Q: What does r²SCAN+rVV10 give for the reaction Al-O-H* + TiCl4 → Al-O-TiCl3* + HCl (next cycle's ligand exchange; following O-H* + AlMe3 → O-AlMe2* + CH4 and then O-AlMe2* + H2O → O-AlMe(OH)* + CH4 and then O-AlMe(OH)* + H2O → O-Al(OH)2* + CH4; the grafted Al is bonded to one O and one OH of the surface) on hydroxylated α-cristobalite SiO2(101) (single silanols, 4.9 OH/nm²) (lateral cell size 1.63 nm²) (remark: the starting surface has a lower form)?
A: The length of the new Ti-O bond in the product is 1.72 Å.

Q: What does r²SCAN+rVV10 give for the reaction O-Ti(NMe2)3* + H2O → O-Ti(NMe2)2(OH)* + HNMe2 (co-reactant's ligand exchange; following O-H* + Ti(NMe2)4 → O-Ti(NMe2)3* + HNMe2; the grafted Ti is bonded to one O and one OH of the surface) on hexagonal La2O3(0001) hydroxylated to 10.0 OH/nm² (lateral cell area of 1.20 nm²)?
A: The length of the new Ti-O bond in the product is 1.97 Å.

Task: estimate the r²SCAN+rVV10 result for the reaction O-Ti(OEt)3* + H2O → O-Ti(OH)(OEt)2* + EtOH (co-reactant's ligand exchange; following O-H* + Ti(OEt)4 → O-Ti(OEt)3* + EtOH; the grafted Ti is bonded to one O and one OH of the surface) on hydroxylated anatase TiO2(001), with 4.7 terminal OH per nm² (1.28 nm² cell).
Answer: length of the new Ti-O bond in the product 1.81 Å